{"compound": "NbSeTe", "space_group": "P63mc, no. 186", "system": "free-standing 2D crystal, 2 layers thick", "method": "PBE+D3(BJ)", "mean nearest-neighbour distance [Å]": 2.658, "separation of the outermost nuclei along the surface normal [Å]": 10.11, "mean spacing of neighbouring layers [Å]": 6.583}
{"compound": "intermetallic Co3Ir(0001) surface", "space_group": "P63/mmc, no. 194", "system": "t_film = 6.2 Å", "method": "PBE", "mean nearest-neighbour distance [Å]": 2.496, "distance between the top and bottom atomic planes of the slab [Å]": 4.068, "minimum distance between any two atoms [Å]": 2.484}
{"compound": "indium carbide InC", "space_group": "P63/mmc, no. 194", "system": "(0001) surface plane, t_film = 12.5 Å", "method": "PBEsol", "mean nearest-neighbour distance [Å]": 2.223, "distance between the top and bottom atomic planes of the slab [Å]": 10.17, "minimum distance between any two atoms [Å]": 2.213}
{"compound": "monoclinic InGaO3", "space_group": "C2/m", "system": "(100) surface, 6.5 Å film", "method": "PBE", "mean nearest-neighbour distance [Å]": 1.935, "distance between the top and bottom atomic planes of the slab [Å]": 4.339, "minimum distance between any two atoms [Å]": 1.871}
{"compound": "Heusler SnMnNi2(110) surface", "system": "t_film = 4.3 Å", "method": "PBE", "mean nearest-neighbour distance [Å]": 2.514, "distance between the top and bottom atomic planes of the slab [Å]": 2.652, "minimum distance between any two atoms [Å]": 2.470}
{"compound": "ordered Zr0.6Ti0.4C(010) surface", "space_group": "C2/m, no. 12", "system": "t_film = 6.9 Å", "method": "PBE", "mean nearest-neighbour distance [Å]": 2.213, "distance between the top and bottom atomic planes of the slab [Å]": 4.576, "minimum distance between any two atoms [Å]": 2.112}
{"compound": "B1 YN(001) surface", "system": "t_film = 12.1 Å", "method": "PBEsol", "mean nearest-neighbour distance [Å]": 2.353, "distance between the top and bottom atomic planes of the slab [Å]": 9.588, "minimum distance between any two atoms [Å]": 2.324}
{"compound": "intermetallic MgYAg(10-10) surface", "space_group": "P-62m, no. 189", "system": "t_film = 19.6 Å", "method": "r2SCAN", "mean nearest-neighbour distance [Å]": 2.913, "distance between the top and bottom atomic planes of the slab [Å]": 18.39, "minimum distance between any two atoms [Å]": 2.788}